Simulation summary

When cleavage on the (11-20) plane of SiO2 [P3121] (α-quartz structure, a corrugated cut whose sides interlock by 1.05 Å, with O outermost on both sides) is calculated with r2SCAN+rVV10 on r2SCAN geometries (remark: not checked against measurements), the critical stress σ$_c$ for rigid cleavage, estimated at the r²SCAN peak-stress opening is 55.6 GPa.

We ran r2SCAN on a struck F lattice atom in AlF$_3$ (α-AlF$_3$, 2-fold coordinated by Al, 176-atom supercell at 0 K, recoil along [-0.74 -0.26 1 0.58], 97° from the nearest bond direction, impact parameter 0.1 Å to the F atom 2.9 Å ahead, single trajectory at 24.8 eV recoil energy) (remark: not checked against measurements) and found that its E$_{stored}$ (relaxed defect configuration) is 5.54 eV.

We ran r2SCAN+rVV10 on a Na monomer on Zn(0001) and found that its shortest adatom–Zn bond length at the global-minimum site is 2.91 Å, its vertical distance above the outermost atom of the clean surface, at the minimum-energy site is 2.33 Å, its Bader charge in the ground-state adsorption site is 0.85 e and its adatom local spin magnetic moment, magnitude, by Hirshfeld analysis at the energetically most favourable site is 0.00 Bohr magnetons.

We ran r2SCAN+rVV10 on rev-vdW-DF2 geometries on an ordered monolayer of the aminosilane C11H19NSi (O-H* + R-SiMe2(NMe2) → O-SiMe2R* + HNMe2, R = benzyl) on 4H-SiC(0001) surface with 1 ML OH (one per outermost Si atom) (coverage 2.44 molecules nm⁻², 1 per surface cell) (remark: not checked against measurements; on the hexagonally stacked one of this polytype's two terraces) and found that its per-molecule reaction energy ΔE$_r$ (from the uncoated surface and gaseous reactant, ΔE$_r$ < 0 favorable) is -0.46 eV.

When a Ga atom (neighbours O at 1.79, 1.79 and 1.83 Å; nearest metal Ga at 2.73 Å; 1.98 Å from the defect) at an O vacancy with one H 2.2 Å away (charge 0; as H on metal; the missing O was bonded to 2 Ga and 1 Zn; the metals nearest to the vacant site are Ga at 1.8 Å, Ga at 2.0 Å, Zn at 2.4 Å, Ga at 3.1 Å and Ga at 3.1 Å) in amorphous ternary oxide containing gallium and zinc in a mole ratio of 5 to 1 is calculated with r2SCAN (remark: a learned potential made the glass; this form is never the stable one in HSE06), the s-projected atomic spin population (PAW sphere) is 0.029 electrons, the l = 1 projected spin population in the atom's PAW augmentation sphere is 0.076 electrons and the d-orbital spin population in the atom's PAW sphere is 0.020 electrons.

When a Ga atom (bonded to 4 O; 2.61 Å from the defect) at interstitial H (charge -1; as a hydroxyl; nearest metals In at 2.5 Å, In at 2.6 Å, Ga at 2.6 Å, In at 2.6 Å and In at 2.8 Å) in amorphous 3:2:1 indium-gallium-zinc oxide is calculated with r2SCAN (remark: such values missed their lab check; a learned potential made the glass; it may ionize in a larger cell; metals trap two of the electrons, and in HSE06 such forms are almost never as stable as charge +1), the ⁷¹Ga quadrupole coupling constant (C_Q) is 17.6 MHz and the electric-field-gradient (EFG) asymmetry η is 0.58.

We ran HSE06 on W on the Al site (W$_{\mathrm{Al}}$) in AlN (charge +2, spin 1/2, about Cs symmetry, nucleus: Al with 4 N at 1.86 to 1.95 Å, 3.21 Å from the atom with the most spin, mean of 2 alike) (remark: the isotropic part lacks core polarization) and found that its a$_{iso}$(²⁷Al) is 8.91 MHz and its ²⁷Al anisotropic hyperfine constant b (A∥ = a + 2b) is 1.07 MHz.

We ran HSE06 on As on the Te site (As$_{\mathrm{Te}}$) in CdTe (M$_{tot}$ = 1 μ_B at q = 0, M$_{tot}$ = 0 μ_B at q = -1) (remark: one charge is never the lowest (negative U); such energies were too low in their lab check) and found that its vertical photoluminescence energy for electron capture at charge 0 is 1.16 eV and its vertical photoionisation energy for hole release from charge state 0 is 0.35 eV.

When the aqueous reaction H2F2O2Si2 (SMILES F[Si]1(F)O[SiH2]O1) + H3PO4 → SiF2(OSiH2OH)(OP(O)(OH)2) (un-ionized molecules at 1 M in pure water, without explicit solvation) is calculated with ωB97M-V/C-PCM//B3LYP-D4 (remark: checked against only a few measurements), the Gibbs free energy of reaction at 25 °C is -93.4 kJ/mol.

We ran HSE06 on Sr on the Al site (Sr$_{\mathrm{Al}}$) in InAl$_7$N$_8$ [#8] (ordered alloy, Wyckoff position 2a, coordinated by 4 N at an average distance of 1.91 Å) (remark: the host's gap may be too narrow; not checked against measurements) and found that its (0/+) charge transition level above the VBM is 0.50 eV, its (0/+) charge transition level below the CBM is 4.04 eV, its (-/0) charge transition level above the VBM is 1.09 eV and its (-/0) charge transition level below the CBM is 3.45 eV.

When the reaction TiCpCl3* + SiH3* → TiCpCl2* + SiH3Cl* on Si/Ti-terminated Ti5Si3(0001) is calculated with harmonic transition-state theory on r2SCAN+rVV10//rev-vdW-DF2 (remark: the same calculation in rev-vdW-DF2 missed its lab check on barriers; run without spin, with rev-vdW-DF2's change with spin added; the program warned about an electronic state), the lg(k$_f$/s⁻¹) at 200 °C, site-normalised, unit coverages is -11.8, the lg(k$_f$/s⁻¹) at 300 °C, site-normalised, unit coverages is -7.5 and the lg(k$_f$/s⁻¹) at 400 °C, site-normalised, unit coverages is -4.5.

We ran TASK on a complex of one oxygen vacancy and one added nitrogen atom near the boundary between an amorphous Al$_2$O$_3$ film and bixbyite-phase In$_2$O$_3$(001) (site in bixbyite In$_2$O$_3$, depth 2.4 Å, origin at interface 1) (remark: one site in one model; shallow levels aren't counted; the passivant doesn't stay bonded at the defect; the defect moves or rebonds away from this site; includes a wider rearrangement of the stack; a more oxidized form may be more stable) and found that its most stable charge state for E$_F$ at the bixbyite In$_2$O$_3$ VBM is 5 e.

When Sb at the coincidence-site-lattice (CSL) interface of Cu(111) and trigonal Ta$_2$N(0001) with Ta termination (1 solute per 0.72 nm², 13:9 surface unit cell match, twist angle 13.9°, Ta$_2$N strain -1.2% and -1.2%) is calculated with PBEsol (remark: the same calculation in r2SCAN missed its lab check; an idealized interface, with no sites tried inside the Ta2N; the conductor would break within itself first), the Rice-Wang change in cleavage work per impurity atom (negative when embrittling), impurity left on the Ta$_2$N side of the cleaved interface is -2.33 eV.

We ran RPBE on a 3-atom rhenium cluster on oxygen-covered Mo(110) (1/2 monolayer, three-fold hollows, 2×1) (lowest-energy structure found, surface reactions included) (remark: the same calculation in r2SCAN+rVV10 missed its lab check; it reacts with the surface, and a lower structure may well be missing) and found that its per-atom dissociation energy of the supported cluster into isolated adatoms is 1.29 eV, its energy per atom relative to the bulk metal is 1.49 eV and its E$_b$/n relative to isolated gas-phase atoms (positive = bound) is 5.55 eV.

We ran one-shot HSE06 on r2SCAN+rVV10 orbitals and geometries on a free-standing (001) film of 6 cation layers cut from monoclinic (P21/c) ZrO2 (2×1 cell, bare, doped with 1 Ca for Zr and 1 O vacancy per 54 Å² cell, dopants in the outermost cation layer) (remark: not checked against measurements; the k-mesh can miss a band edge) and found that its depth of the valence band maximum below the vacuum level of the face near the dopants is 7.29 eV, its E$_{vac}$ − E$_{VBM}$ at the far surface is 8.75 eV, its χ (dopant-side surface) is 2.05 eV, its electron affinity χ on the far side of the film is 3.51 eV and its theoretical VBM–CBM gap (counting any surface states) is 5.24 eV.

We ran rev-vdW-DF2 on the reaction Cu(acac)2* → Cu(acac)* + acac* on Al-terminated θ-CuAl2(001) (acac: acetylacetonate) (remark: this method puts whole depositions too far uphill; the surface itself rearranges) and found that its ΔE$_{rxn}$ (species adsorbed separately) is -1.49 eV.

When a Si–O defect pair (Si$_{\mathrm{Y}}$–O$_{\mathrm{i}}$) in cubic Y$_2$O$_3$ (charge +1, C1 symmetry, local vibrational mode: the 3rd highest of 5) is calculated with r2SCAN, the kinetic energy distribution (KED) fraction for the more strongly contributing of 2 O atoms located 1.65 Å from the defect Si is 0.37, the kinetic energy distribution (KED) fraction for the Si atom in the defect is 0.36, the mode kinetic energy fraction on O at 1.65 Å from the defect Si atom (lower value of 2 such neighbors) is 0.12, the normalised kinetic energy distribution (KED) weight in the mode for a neighbouring O atom 1.47 Å away from the defect's O is 0.07, the kinetic energy distribution (KED) fraction for the O atom in the defect is 0.06 and the angle of the mode eigenvector to a ⟨110⟩ axis at the defect's silicon atom is 9 °.

We ran PBEsol on HSE06 geometries on a B–vacancy defect pair (B$_{\mathrm{Ga}}$–V$_{\mathrm{Ga}}$) in GaAs (charge -1, spin 1, about Cs symmetry, nucleus: As with 4 Ga at 2.45 to 2.48 Å, 4.07 Å from the atom with the most spin, mean of 2 alike) and found that its eQV_zz/h at the ⁷⁵As nucleus is 10.4 MHz and its spin density integrated over the atom's Voronoi cell is 0.041 electrons.

When an In atom (neighbours O at 2.05, 2.11, 2.11, 2.11 and 2.25 Å; nearest metal Ga at 2.97 Å; 2.6 Å from the defect) at interstitial H (charge +1; as a hydroxyl; nearest metals Ga at 2.5 Å, In at 2.6 Å, Ga at 2.6 Å, In at 2.6 Å and Ga at 2.7 Å) in amorphous ternary oxide containing indium and gallium in a mole ratio of 1 to 5 is calculated with LAK on r2SCAN geometries (remark: such values missed their lab check, which had only other elements; a learned potential made the glass), the ¹¹⁵In NQCC (C_Q) is 188 MHz and the electric-field-gradient (EFG) asymmetry η is 0.70.

We ran HSE06 on an O vacancy near the interface of HfO2/SiO2 on Si(110) (0.3 Å into the amorphous SiO2 from interface 2, the first interface of SiO2 with HfO2, at a site bonded to 1 Hf + 1 Si) (remark: one site in one model; one charge is only metastable; includes a wider rearrangement of the stack; not converged with the cell's size; this method missed its lab check) and found that its defect level (+2/+1) above E$_V$ of silicon is 2.03 eV, its trap depth below the Si conduction band, +2/+1 transition is -0.90 eV, its thermodynamic transition level ε(+2/+1) relative to the valence band maximum of amorphous SiO$_2$ is 5.73 eV, its E$_C$ − E$_t$ (+2/+1, a-SiO$_2$) is 1.74 eV, its thermodynamic transition level ε(+2/+1) relative to the valence band maximum of amorphous HfO$_2$ is 4.88 eV and its E$_C$ − E$_t$ (+2/+1, a-HfO$_2$) is 0.67 eV.

We ran PBEsol on nickel diffusion in the Cu lattice (remark: the same calculation in r2SCAN missed its lab check) and found that its activation enthalpy of diffusion, including any defect formation enthalpy is 2.38 eV.

When a Bi–F defect pair (Bi$_{\mathrm{Ge}}$–F$_{\mathrm{i}}$) in Ge (at the measured lattice, charge 0, atom: Ge with 1 F at 1.94 Å, 3 Ge at 2.45 Å and 1 Bi at 2.80 Å, 1.9 Å from the defect) is calculated with r2SCAN, the ground-state partial charge on germanium from Bader analysis is 0.37 e and the Bader charge difference Δq of Ge (defective minus pristine crystal) is 0.37 e.

When a Si atom (in C3H9Si; bonded to 3 C, and to F of the surface) of reacted SiMe3Cl (split into C3H9Si (on F) and Cl (on Ga)) on fluorinated β-phase Ga$_2$O$_3$(010) with terminal and bridging F densities of 2.9 and 8.7 per nm² (0.73 nm⁻² coverage) is calculated with PBEsol ΔSCF on r2SCAN+rVV10 geometries (remark: not checked against measurements; the surface is metastable, as it has a lower form; other products may be lower), the Si 2p3/2 photoelectron line shift in binding energy, with Si coordinated to 3 C and one Cl in TMCS vapor set to zero is 0.51 eV.

When Zn$_2$SnO$_4$ (P$_{4122}$) with 12.5% of the Zn sites occupied by W (3.1×10²¹ cm⁻³) (ordered array of neutral impurities, 6 nearest-neighbor O, pure host's r2SCAN lattice, local symmetry 2, spin-orbit coupling neglected) is calculated with TASK on r2SCAN geometries (remark: not checked against measurements; the valence band edge is ill-defined), the dopant-induced shift ΔE of the lowest-lying sublevel of the minority-spin valence-band edge is -0.123 eV, the spectral weight of the lowest-energy component of the split valence band maximum in the minority-spin channel is 48 %, the minority-spin VB edge shift (doped − undoped), second-lowest split level is 0.017 eV and the spectral weight of the second-lowest minority-spin level derived from the valence-band edge is 26 %.